Formula	Case	Functional	Remark	Result
α-cristobalite SiO₂(101) terminated by 4.9 non-geminal single silanol groups per nm²	reaction O-SiMe3* + GaMe3 → O-GaMe2* + SiMe4 (inhibitor's displacement; following O-H* + SiMe3(NMe2) → O-SiMe3* + HNMe2; the grafted Si is bonded to one O of the surface), A = 1.63 nm² per surface cell	ωB97M-V//r2SCAN+rVV10	not checked against measurements	activation barrier relative to the adsorbed state 2.61 eV; transition state energy with respect to the isolated reactants 1.75 eV; reverse barrier from the adsorbed products 2.18 eV; E_a,overall incl. desorption (largest energy increase from any state to a later one) 2.61 eV
bare W(110)	reaction SiMe2(nBu)(NMe2) → SiMe2(nBu)* + NMe2* (SiMe2(nBu)(NMe2) = butyl(dimethylamino)dimethylsilane), 1.13 nm² cell	rev-vdW-DF2//r2SCAN+rVV10	r2SCAN+rVV10 missed its lab check on barriers; a lower path may exist; crowded by its periodic images	activation energy from the adsorbed state 0.62 eV; TS energy relative to separated reactants -0.79 eV
Si₀.₅Ge₀.₅(100)-(2×1):Cl (one Cl per dimer atom)	etch step (*Ge)(*Si)(*SiCl)GeCl + HCl(g) → (*Si)(*SiCl)GeCl2 + *GeH (HCl breaking the Ge-Ge back bond), at the Ge that starts bonded to Cl at 2.16, Si at 2.40, Si at 2.47 and Ge at 2.44 Å, whose 2.44 Å bond breaks, 1.22 nm² cell	HSE06-D3(BJ)//r2SCAN+rVV10	r2SCAN+rVV10 missed its lab check on barriers; a lower path may exist; one random arrangement of the alloy	activation barrier relative to the adsorbed reactants 2.03 eV; barrier height relative to the separated reactants 1.85 eV; activation energy of the reverse reaction 1.22 eV; effective barrier (largest energy rise from an earlier to a later state along the pathway) 2.03 eV
AlN(101̄0) with OH on every surface Al and H on every surface N, one per atom	reaction O-H* + MoO2Cl2 → O-MoO2Cl* + HCl (first ligand exchange), A = 0.93 nm² per surface cell	RPBE//r2SCAN+rVV10	r2SCAN+rVV10 missed its lab check on barriers	activation barrier relative to the adsorbed state 0.79 eV; transition state energy with respect to the isolated reactants 0.83 eV; reverse barrier from the adsorbed products 0.35 eV; E_a,overall incl. desorption (largest energy increase from any state to a later one) 0.83 eV
clean (0001) surface of ruthenium	reaction Hf(NEtMe)4 → Hf(NEtMe)3* + NEtMe* (Hf(NEtMe)4 = tetrakis(ethylmethylamido)hafnium), A = 1.01 nm² per cell	rev-vdW-DF2//r2SCAN+rVV10	r2SCAN+rVV10 missed its lab check on barriers; crowded by its periodic images	activation energy from the adsorbed state 0.78 eV; TS energy relative to separated reactants -2.32 eV
otherwise hydrogen-terminated Ge(110) surface	reaction P(SiH3)3(g) → P(SiH3)2* + SiH3* (dissociative adsorption) at two bonded surface atoms (bare Ge and bare Ge), A = 1.36 nm² per surface cell	rev-vdW-DF2//r2SCAN+rVV10	r2SCAN+rVV10 missed its lab check on barriers	activation barrier relative to the adsorbed state 0.43 eV; transition state energy with respect to the isolated reactants -0.40 eV; reverse reaction barrier 0.82 eV; overall reaction barrier, maximum energy rise from any state to a subsequent state 0.43 eV
H-terminated Si(110) (one H per top-layer Si atom)	reaction PCl3 → PCl2* + Cl* (opening one of the surface's Si-Si bonds), A = 1.25 nm² per cell	HSE06-D3(BJ)//r2SCAN+rVV10	r2SCAN+rVV10 missed its lab check on barriers	activation energy from the adsorbed state 2.44 eV; TS energy relative to separated reactants 2.03 eV
amorphous Al2O3 with 7.2 OH per nm²	reaction Mo(C6H6)2 → Mo(C6H6)* + C6H6 at a full inhibitor layer of acetylacetone (enol) (bound by Hacac + OH* → C5H7O2* + H2O; 3.6 per nm²), 1.11 nm² cell	optB88-vdW//r2SCAN+rVV10	not checked against measurements; a higher saddle may lie on the way; from a constrained structure, not a true saddle; one patch of a glass that a learned potential made; the slab has a lower form	activation energy from the adsorbed state 4.48 eV
clean TiN(100) surface	reaction MoCl5 → MoCl4* + Cl* at a full inhibitor layer of butylphosphonic acid (bound by BuPO3H2 → PC4H10O3* + ½ H2; 5.6 per nm²), less one molecule per cell,, A = 1.78 nm² per cell	optB88-vdW//r2SCAN+rVV10	not checked against measurements; an unconfirmed saddle; the adsorbed precursor is ionized, so this holds only at about one per cell	activation energy from the adsorbed state 0.75 eV
amorphous Si2N2O with 1.7 NH2, 3.4 OH and 3.4 NH per nm²	reaction O-H* + Si2H6 → O-SiH3* + SiH4, 1.18 nm² cell	HSE06-D3(BJ)//r2SCAN+rVV10	r2SCAN+rVV10 missed its lab check on barriers; its edge-sharing tetrahedra may be unusually reactive; one patch of a glass that a learned potential made; the slab has a lower form	activation energy from the adsorbed state 1.67 eV; TS energy relative to separated reactants 1.08 eV
GaAs(100)-(2×2), ending in As dimers with one H each	etch step *AsH + HCl(g) → Cl (on 2 Ga) + *AsH-H (HCl splitting its H-Cl bond), 1.28 nm² cell	RPBE//r2SCAN+rVV10	not checked against measurements	activation barrier relative to the adsorbed state 0.90 eV; TS energy relative to separated reactants 0.97 eV; E_a,rev 1.34 eV; overall activation energy, taken as the largest climb from any state to a later one 0.97 eV
(0001)-oriented wurtzite ZnO with a hydroxyl-terminated surface carrying 5.6 bridged OH groups/nm²	reaction MoO2Cl2 → MoO2Cl* + Cl*, A = 1.08 nm² per cell	rev-vdW-DF2//r2SCAN+rVV10	r2SCAN+rVV10 missed its lab check on barriers; a higher saddle may lie on the way; a lower path may exist; includes a rearrangement of the surface; other bonds change too; the polar slab has an unscreened field	activation energy from the adsorbed state 0.21 eV
amorphous HfO2 with 6.7 OH per nm²	reaction BuCCH → C6H9* + H* (by C-H scission; BuCCH = 1-hexyne), 1.19 nm² cell	rev-vdW-DF2//r2SCAN+rVV10	r2SCAN+rVV10 missed its lab check on barriers; one patch of a glass that a learned potential made	activation energy from the adsorbed state 1.08 eV; TS energy relative to separated reactants 0.22 eV
hydrogenated amorphous silicon, with 10% H (modelled as H12Si108)	reaction Si-H + HF → Si-F + H2 of one molecule with one Si-H bond, at one 1.5 Å bond picked as typical, with the attacked Si bonded to H at 1.50, Si at 2.30, Si at 2.30 and Si at 2.36 Å, and the leaving H to 1 Si	r2SCAN+rVV10	barely checked against measurements; a learned potential made the glass; probably about 0.2 eV too low, to judge by coupled cluster on molecules	activation energy E_a from the lowest-energy pre-reaction state at the bond 1.61 eV
clean AlAs (110)	reaction Mg (adatom) + Al (top layer) → Mg (top layer) + Al (adatom) (an adatom's exchange into the top layer), A = 1.36 nm² per surface cell	r2SCAN+rVV10	not checked against measurements; its electronic state is in doubt	energy barrier 1.76 eV; reverse reaction barrier 1.23 eV
fluorinated β-Ga2O3(010), with 11.6 F per nm²	ligand transfer F* + Si(CH3)4 → CH3* + SiF(CH3)3, which hands CH3 to a top Ga atom (originally bonded to 3 F and 2 O), 1.37 nm² cell	r2SCAN+rVV10	this method missed its lab check on barriers; a lower path may exist; the surface is metastable, as it has a lower form	activation barrier relative to the adsorbed state 0.65 eV; TS energy relative to separated reactants -0.19 eV; reverse barrier from the adsorbed products 1.31 eV
otherwise H-passivated Si(001)-2×1 surface	reaction Si2H6(g) → SiH3* + SiH3* (dissociative adsorption; SiH3 goes to the Si atom and SiH3 to the Ga atom) at the two atoms of one dimer (bare Si and bare Ga), A = 2.36 nm² per surface cell	HSE06-D3(BJ)//r2SCAN+rVV10 with a CCSD(T) cluster correction	r2SCAN+rVV10 missed its lab check on barriers	activation barrier relative to the adsorbed state 0.71 eV; transition state energy with respect to the isolated reactants 0.22 eV; overall reaction barrier, maximum energy rise from any state to a subsequent state 0.71 eV
clean (111) surface of copper	reaction acetone → C3H5O* + H* (by C-H scission), A = 0.88 nm² per cell	RPBE//r2SCAN+rVV10	r2SCAN+rVV10 missed its lab check on barriers	activation energy from the adsorbed state 1.38 eV; TS energy relative to separated reactants 1.70 eV
Cu₂O(100) surface bearing 5.6 bridging OH groups per nm², representing the native oxide of copper	reaction O-H* + butanal → O-(butanal·H)*, A = 1.43 nm² per cell	rev-vdW-DF2//r2SCAN+rVV10	r2SCAN+rVV10 missed its lab check on barriers	activation energy from the adsorbed state 1.41 eV; TS energy relative to separated reactants 0.78 eV
disordered RuO₂ layer on Ru(0001), with 3.8 OH per nm² (a model of ruthenium's native oxide)	reaction Ru(tmm)(CO)3 → Ru(tmm)(CO)2* + CO* (and then CO leaves to the gas; Ru(tmm)(CO)3 = tricarbonyl(trimethylenemethane)ruthenium), A = 1.57 nm² per cell	optB88-vdW//r2SCAN+rVV10	r2SCAN+rVV10 missed its lab check on barriers; includes a change of the surface's moments; its electronic state is in doubt; one patch of a glass that a learned potential made; the adsorbed molecule has a nearly broken bond	activation energy from the adsorbed state 1.01 eV
non-crystalline TiO₂ with 4.1 surface OH groups per square nanometer	reaction O-H* + RuCpEt(CO)2 → O-RuEt(CO)2* + CpH (RuCpEt(CO)2 = dicarbonyl(cyclopentadienyl)(ethyl)ruthenium), A = 1.46 nm² per cell	optB88-vdW//r2SCAN+rVV10	r2SCAN+rVV10 missed its lab check on barriers; a higher saddle may lie on the way; one patch of a glass that a learned potential made	activation energy from the adsorbed state 1.27 eV; TS energy relative to separated reactants 0.10 eV
clean (110) surface of molybdenum	reaction Hf(OiPr)4 → Hf(OiPr)3* + OiPr* (Hf(OiPr)4 = tetraisopropoxohafnium), A = 1.54 nm² per cell	r2SCAN+rVV10	this method missed its lab check on barriers	activation energy from the adsorbed state 0.50 eV; TS energy relative to separated reactants -3.23 eV
amorphous Si₃N₄ with 4.3 NH₂ and 4.3 NH per 100 Å² of surface	reaction N-H* + AsH3 → N-AsH2* + H2, A = 1.16 nm² per cell	ωB97M-V//r2SCAN+rVV10	r2SCAN+rVV10 missed its lab check on barriers; its edge-sharing tetrahedra may be unusually reactive; one patch of a glass that a learned potential made; the saddle covers only part of the step; the slab has a lower form	activation energy from the adsorbed state 2.50 eV; TS energy relative to separated reactants 2.08 eV
otherwise H-passivated Si(001)-2×1 surface	reaction B2H6(g) → BH3* + BH3(g) (dissociative adsorption; one BH3 stays on the Si atom) at the two atoms of one dimer (bare Si and bare Sb), A = 2.36 nm² per surface cell	r2SCAN+rVV10	this method missed its lab check on barriers; no saddle was found; other bonds change too; the surface rearranged as it relaxed	activation barrier from the start of the path 1.37 eV; E_a,overall incl. desorption (largest energy increase from any state to a later one) 1.37 eV